Computed values

Ca<sub>2</sub>AlNbO<sub>6</sub> (P2<sub>1</sub>/c, No. 14), neutral O monovacancy, at the O-rich extreme | r2SCAN meta-GGA | ΔE<sub>f</sub> 6.89 eV
Ba<sub>2</sub>CdAs<sub>2</sub> (Ibam, No. 72), neutral Cd monovacancy, at the Cd-rich extreme | r2SCAN meta-GGA | ΔE<sub>f</sub> 1.45 eV
Ca<sub>2</sub>ZnN<sub>2</sub> (I4/mmm, No. 139), neutral N monovacancy, at the N-rich extreme | r2SCAN+rVV10 | ΔE<sub>f</sub> 2.07 eV
cubic strontium manganite, neutral O monovacancy, at the O-rich extreme | r2SCAN+U | ΔE<sub>f</sub> 1.96 eV
Sc<sub>2</sub>Ni<sub>3</sub>Sn<sub>2</sub> (R3m, No. 160), neutral Ni monovacancy, at the Ni-rich extreme | r2SCAN meta-GGA | ΔE<sub>f</sub> -0.01 eV
K<sub>2</sub>CdThO<sub>4</sub> (P2/m, No. 10), neutral Cd monovacancy, at the Cd-rich extreme | r2SCAN meta-GGA | ΔE<sub>f</sub> 4.86 eV
CdAlBSe<sub>4</sub> (I-4, No. 82), neutral Cd monovacancy, at the Cd-rich extreme | r2SCAN+rVV10 | ΔE<sub>f</sub> 3.28 eV
BiMn<sub>2</sub>O<sub>6</sub> (P-31m, No. 162), neutral O monovacancy, at the O-rich extreme | r2SCAN+U | ΔE<sub>f</sub> 1.62 eV
CaCdN (P4/nmm, No. 129), neutral N monovacancy, at the N-rich extreme | r2SCAN meta-GGA | ΔE<sub>f</sub> -0.71 eV
hexagonal InGaO<sub>3</sub> (P6<sub>3</sub>/mmc, No. 194), neutral O monovacancy, at the O-rich extreme | r2SCAN meta-GGA | ΔE<sub>f</sub> 4.66 eV
spinel ZnGa2O4 (Fd-3m), neutral O vacancy, O-rich | r2SCAN meta-GGA | ΔE<sub>f</sub> 5.36 eV
pure-silica chabazite (SiO2) (R-3m), neutral Si vacancy, Si-rich | r2SCAN meta-GGA | ΔE<sub>f</sub> 14.97 eV
CsSb2Se4 (P-1), neutral Se vacancy, Se-rich | r2SCAN+rVV10 | ΔE<sub>f</sub> 0.72 eV
YCuSe<sub>2</sub> (P2/m, No. 10), neutral Se monovacancy, at the Se-rich extreme | r2SCAN meta-GGA | ΔE<sub>f</sub> 3.68 eV
La2Sn2O7 (Fd-3m), neutral O vacancy, O-rich | r2SCAN meta-GGA | ΔE<sub>f</sub> 4.77 eV
LaSbSe (P4/nmm, No. 129), neutral Se monovacancy, at the Se-rich extreme | r2SCAN+rVV10 | ΔE<sub>f</sub> 3.89 eV